Calculated properties

Li3VO4·6H2O in R3; r²SCAN; ω_LO,max: 3259 cm^-1
Ag1 Cu1 F3 in P-1; r2SCAN and HSE06; ω_LO,max: 551 cm^-1
double perovskite NiMnIn2O6; r2SCAN+U and PBEsol+U; ω_LO,max: 677 cm^-1
tripotassium sodium diselenate (K3Na(SeO4)2) in C2/c; r²SCAN; ω_LO,max: 952 cm^-1
BaSn2F6 in C2/c; r²SCAN; ω_LO,max: 492 cm^-1
ordered Mg0.2Cd0.8S in I-4; r2SCAN and r2SCAN+rVV10; ω_LO,max: 369 cm^-1
K1 Np1 O8 S2 in P-1; r2SCAN and HSE06; ω_LO,max: 1256 cm^-1
Ca1 Hf1 O8 V2 in I-4m2; r²SCAN; ω_LO,max: 981 cm^-1
Ca2ZnAsN in P21/m; r²SCAN; ω_LO,max: 679 cm^-1
Cl5 Pb1 Tl3 in P41; r2SCAN and r2SCAN+rVV10; ω_LO,max: 204 cm^-1
Lu2Mo4O15 in P21/c; r²SCAN; ω_LO,max: 1000 cm^-1
euclase (BeAlSiO4(OH)); r²SCAN; ω_LO,max: 3735 cm^-1
Br1 I3 Pb3 S1 in P21/m; r2SCAN and r2SCAN+rVV10; ω_LO,max: 294 cm^-1
Bi1 Cu2 La1 O2 S2 in P4mm; r²SCAN; ω_LO,max: 532 cm^-1
Ca6Se5S in C2/m; r2SCAN and r2SCAN+rVV10; ω_LO,max: 288 cm^-1
magnesium dimolybdate (MgMo2O7) in P21/c; r²SCAN; ω_LO,max: 1032 cm^-1
Ba2 F8 Ru1 in C2/m; r2SCAN and HSE06; ω_LO,max: 687 cm^-1
Ag1 F6 In1 Mg1 in P42nm; r²SCAN; ω_LO,max: 549 cm^-1
Ba2 Cr1 Cu2 F12 in P-1; PBEsol+U; ω_LO,max: 668 cm^-1
F1 Pr1 S1 in P4/nmm; r²SCAN; ω_LO,max: 405 cm^-1
F6 Li2 V1 in P42/mnm; r2SCAN+U and HSE06; ω_LO,max: 724 cm^-1
Cl7 Mo2 O2 Tl1 in Pmmn; r2SCAN+U+rVV10 and HSE06; ω_LO,max: 1050 cm^-1
O15 Rb2 Si6 Ti1 in Cc; r²SCAN; ω_LO,max: 1238 cm^-1
K1 O2 Y1 in R-3m; r²SCAN; ω_LO,max: 543 cm^-1